Calculated properties

HSE06 gives Ga on Si's site in SiB3 (space group Imma) (site 8h at 0 0.15 0.0) a transition level ε(+/0) measured from the VBM of 0.25 eV, a transition level ε(+/0) measured down from the CBM of 1.93 eV, a transition level ε(0/-) measured from the VBM of 0.91 eV and a transition level ε(0/-) measured down from the CBM of 1.26 eV.
r²SCAN gives the Ir-Pt compound IrPt2 (space group P-3m1) a Vzz(Ir) of 1.74 ×10²¹ V/m², an asymmetry parameter η of the Ir EFG tensor of 0.00, an Ir quadrupolar coupling constant CQ (absolute value) of 34.4 MHz, a max. NQR freq. (Ir) of 17.2 MHz, a Vzz(Pt) of 3.17 ×10²¹ V/m² and an asymmetry parameter η of the Pt EFG tensor of 0.00.
r²SCAN gives TaSeO5 (space group P1) a ferroelectric switching barrier (upper bound) of 223 meV/atom, an upper bound on the polar well depth of 138 meV/atom and an upper bound on the ideal switching field of 272 MV/cm.
r2SCAN+SOC predicts that the Co-Ni compound CoNi2 (space group C2/m) has a MAE/V of 0.17 MJ/m³, a magnetic anisotropy energy (MAE) of 0.011 meV per magnetic atom, a magnetocrystalline anisotropy field μ₀H_A of 0.34 T, a dimensionless magnetic hardness (κ) of 0.37 and a theoretical maximum energy product of 238 kJ/m³.
r²SCAN gives the 193Ir Mössbauer effect in Mo-Mn-Ir compound MoMn4Ir (space group F-43m) a QS(Ir) of -0.17 mm/s, a Vzz(Ir) of -1.10 ×10²¹ V/m² and an asymmetry parameter η of the Ir EFG tensor of 0.00.
DD-RSH-CAM predicts that Sb_Ge in Ag2GeTeS2 (space group Imm2) has a transition level ε(+/0) measured from the VBM of 0.88 eV, a transition level ε(+/0) measured down from the CBM of 0.39 eV, a transition level ε(0/-) measured from the VBM of 1.06 eV and a transition level ε(0/-) measured down from the CBM of 0.21 eV.
r2SCAN+rVV10 with HSE06 band edges gives Nb_Th in thorium nitride bromide (space group P4/nmm) (at the defect's most favorable μ limit) a midgap formation energy of 1.21 eV.
r²SCAN predicts that the 193Ir Mössbauer effect in Sr-Ir-Zn compound Sr4IrZn3 (space group Pmm2) has a QS(Ir) of 2.15 mm/s, a Vzz(Ir) of 12.6 ×10²¹ V/m² and an asymmetry parameter η of the Ir EFG tensor of 0.81.
r2SCAN with HSE06 band edges gives Ba_i in barium zinc nitride Ba2ZnN2 (space group I4/mmm) (at the defect's most favorable μ limit) (remark: further charges may be stable) a midgap formation energy of 1.98 eV.
r2SCAN+U+rVV10 predicts that NiTl2I2Cl2 (space group Fmmm) has an electron DOS mass mde of 13 m_e, a Nc at 300 K of 1.1e+21 cm^-3, a separation between the lowest conduction band and the next one of the same spin of 0.39 eV, a hole effective mass of 0.53 m_e, a valence band DOS mass of 0.82 m_e and a Nv at 300 K of 1.9e+19 cm^-3.
r2SCAN+rVV10 shifted to the HSE06 gap predicts that the rubidium scandium uranium sulfide Rb2Sc2US6 (space group C2/m) has a direct absorption onset at α = 10 μm⁻¹ of 4.51 eV.
r²SCAN gives the yttrium aluminum oxide Y3AlO6 (space group Cmc2_1) a polaron mass for electrons of 1.6 m_e.
r2SCAN+rVV10 gives SrSbF (space group P2_1/m) a light transmittance τv of a 10 nm layer of 57 %.
r2SCAN+SOC predicts that the Fe-Rh-Al compound FeRh4Al3 (space group P4/mmm) has a MAE/V of -0.25 MJ/m³ and a magnetic anisotropy energy (MAE) of -0.17 meV per magnetic atom.
HSE06+SOC gives conduction-band electrons in BiSr4AsO (space group I4mm) a Seebeck coefficient (1e+18 cm⁻³ doping, 600 K) of -448 uV/K, a Seebeck coefficient (1e+19 cm⁻³ doping, 600 K) of -257 uV/K and a Seebeck coefficient (1e+20 cm⁻³ doping, 600 K) of -112 uV/K.
r2SCAN+SOC gives the Mn-Fe-Ir-Al compound MnFeIrAl (space group F-43m) a μ_orb of Al (spins ∥ [110]) of -0.001 μB.
r2SCAN+rVV10 with HSE06 band edges gives Mn_Zn in zinc beryllium telluride ZnBeTe2 (space group Pmn2_1) (at the defect's most favorable μ limit) an E_form at the VBM (q = 0) of 0.26 eV.
DD-RSH-CAM gives v_Te in lead tin telluride PbSnTe2 (space group R-3m) (remark: further charges may be stable) a transition level ε(2+/0) measured from the VBM of 0.28 eV and a transition level ε(2+/0) measured down from the CBM of 0.15 eV.
r2SCAN+SOC predicts that Cu2CoGa (space group P4/mmm) has a MAE/V of 0.74 MJ/m³, a magnetic anisotropy energy (MAE) of 0.22 meV per magnetic atom, a magnetocrystalline anisotropy field μ₀H_A of 4.5 T, a dimensionless magnetic hardness (κ) of 2.33 and a theoretical maximum energy product of 34 kJ/m³.
r²SCAN gives a-Bi2O3-BaO-PbO (molar ratio 28.2:51.3:20.5) (remark: a learned potential made the glass) an ε(0) of 18.077.
r2SCAN with HSE06 band edges predicts that Gd on Cd's site in CdGeAsP (space group I212121) (remark: 4f levels left out) has a transition level ε(+/0) measured from the VBM of 1.05 eV.
r2SCAN+rVV10 gives MgSnSb2 (space group I-42d) a Mg RMS displacement per axis at 0 K of 0.064 angstrom, a Sn RMS displacement per axis at 0 K of 0.042 angstrom and a Sb RMS displacement per axis at 0 K of 0.043 angstrom.
r2SCAN+rVV10 predicts that P6/mmm MgB2(10-10) on I41/a BaAu2O4(112) has an interfacial dipole shift of -1.36 eV.
r²SCAN gives the cesium barium technetium oxide Cs3BaTc2O8 (space group P-3m1) a spin-wave stiffness of 61 meV Å² and an exchange stiffness constant Aex of 0.24 pJ/m.